Calculated properties

At the r²SCAN+U+rVV10 shifted to the HSE06 gap level, CsTl2MnBr5 (space group I4/mcm) shows a RI (long-wavelength limit) of 2.01, an ion-clamped dielectric constant of 4.03, a refractive index at a wavelength of 589 nm of 2.08, a long-wavelength birefringence of 0.030, a Δn(589 nm) of 0.039 and an Abbe number (νd) of 19.
At the r2SCAN level, BaFeN3 (space group Pmc21, No. 26) shows an electron DOS mass mde of 2.7 mₑ, an effective density of states for electrons at T = 300 K of 1.1e+20 per cm³, a separation between the lowest conduction band and the next one of the same spin of 0.13 eV, an effective mass (holes) of 2.1 mₑ, a valence band DOS mass of 4.8 mₑ and an effective density of states at the valence band edge at 300 K of 2.6e+20 per cm³.
According to r2SCAN, Ba2CuZn3Ge4 (space group P-4m2) has a Fermi-level DOS projected onto Ba 5d orbitals (per eV per Ba atom) of 0.25, a Fermi-level DOS projected onto Cu 3d orbitals (per eV per Cu atom) of 0.19, a Fermi-level DOS projected onto Zn 3d orbitals (per eV per Zn atom) of 0.013, a Fermi-level DOS projected onto Ge 4s orbitals (per eV per Ge atom) of 0.029 and a Fermi-level DOS projected onto Ge 4p orbitals (per eV per Ge atom) of 0.46.
At the r²SCAN+U level, CuNi3O4 (space group Cmmm) shows an electron DOS mass mde of 8.2 mₑ, an effective density of states for electrons at T = 300 K of 5.9e+20 per cm³, a separation between the lowest conduction band and the next one of the same spin of 1.60 eV, an effective mass (holes) of 1.1 mₑ, a valence band DOS mass of 1.5 mₑ and an effective density of states at the valence band edge at 300 K of 4.4e+19 per cm³.
According to HSE06, AgCoTe4 (space group C2/m, No. 12) has a calculated band gap with SOC of 0.00 eV.
At the r2SCAN level, the 193Ir Mössbauer resonance in Ca2Ir2Zn3Ga (space group Cm, No. 8) shows an average Mössbauer isomer shift (IS) referenced to iridium metal of 0.86 mm/s.
According to r2SCAN, CaAg2Zn4 (space group I4/mmm, No. 139) has an ε″ (interband, 3 eV) of 16 and an ε″ (interband, 5 eV) of 3.4.
At the r²SCAN+U level, Fe5Si3O12 (space group Cc, No. 9) shows an average Bader charge of Fe of 1.72 e, an average Bader charge of Si of 3.30 e and an average Bader charge of O of -1.54 e.
According to r2SCAN, HgAs2O6 (space group P-31m, No. 162) has an energy separation between the two highest valence bands of 0.00 eV.
According to r2SCAN, Na2Ho2B2TeO10 (space group P21/c, No. 14) has a Vzz at the Na nucleus of -1.03 ×10²¹ V/m², a quadrupole asymmetry parameter for sodium of 0.33, an unsigned quadrupole coupling constant (QCC) of Na of 2.58 MHz, a highest NQR transition frequency for Na of 1.32 MHz, a Vzz at the B nucleus of 2.68 ×10²¹ V/m² and a quadrupole asymmetry parameter for boron of 0.42.
At the r2SCAN level, Rb2SrCdBr6 (space group P21/c, No. 14) shows a bandgap (r2SCAN, SOC not included) of 4.10 eV.
At the r²SCAN+rVV10 level, ZnSb2Te (space group R3m, No. 160) shows a volume of 31.1 Å^3/atom.
According to r²SCAN shifted to the HSE06 gap, CaScGa (space group Pnma, No. 62) has a refractive index at 589 nm for light polarized along a of 2.72, an index of refraction for b-polarized light (589 nm) of 3.04 and a refractive index along the c axis at 589 nm of 2.79.
According to r2SCAN, CeMgZn2 (space group Fm-3m, No. 225) has a calculated band-gap energy of 0.00 eV. When it is measured, the band gap is 0 eV (a metal, no gap).
According to r2SCAN, BiPdPtO6 (space group P-31c, No. 163) has a ρλ along the worst axis of 47.9 ×10⁻¹⁶ Ω m².
According to r²SCAN+U shifted to the HSE06 gap, Sr3CaMn2Ti2O12 (space group Cmm2) has a refractive index at 589 nm for light polarized along a of 2.56, an index of refraction for b-polarized light (589 nm) of 2.57 and a refractive index along the c axis at 589 nm of 2.56.